When the (10-1) surface plane of Hf15PtC8N8 [P1] is calculated with DFT (r2SCAN), the surface energy per unit area is 2.3 J/m2.